DFT results

Formula & Symmetry & Functional & E$_{form}$ [eV/atom] & expt. \\
\hline
tetragonal In$_{2}$Te$_{5}$ & #87 & DFT-PBE & -0.23 & In2Te5 (phase not stated): formation enthalpy -175.3 kJ/mol (298.15 K) \\